Crystal; Symmetry; Method; Colour CIELAB (L*); Colour CIELAB (a*); Colour CIELAB (b*); Colour CIELAB (C*)
Sr2PtGe; P21/m; r²SCAN; 69; 6; 9; 11
Sr8Rh3Ag2; Cmmm, No. 65; r²SCAN; 80; 2; 0.00; 2
Y3MgAl2; P-3m1; r²SCAN; 81; 1; 0.00; 1
HfTa5Mn6; Cmmm, No. 65; r²SCAN; 81; 0.00; -2; 2
CoIr; P4/mmm; r²SCAN; 90; -1; 1; 2
Mg2Zr2GaAl; P-6m2; r²SCAN; 76; 1; -1; 1
Nb2Co3Ga; P63/mmc, No. 194; r²SCAN; 81; 0.00; 2; 2
YPt4Ga; Cmcm, No. 63; r²SCAN; 82; -1; 4; 4